P63mc 4H-SiC with 1.56% substitution of C by Te (7.6×10²⁰ cm⁻³), neutral dopants in a periodic cell, on a hexagonal site adjacent to 4 Si, pure-host r2SCAN lattice, site symmetry m, spin-orbit coupling excluded | DFT-r2SCAN (remark: not checked against measurements; another form is close in energy, and other methods may prefer it) | doping-induced shift of the lowest VBM-derived level: -0.238 eV | lowest-sublevel spectral weight of the split valence band edge E_v: 23 % | shift of the second-lowest VBM sublevel (doped − undoped): 0.055 eV | spectral weight w of the second-lowest-lying state split from the VB edge: 44 % | energy shift with doping of the third-lowest level split from the valence band edge: 0.269 eV | spectral weight of level 3 (third-lowest in energy) of the split valence band edge: 24 %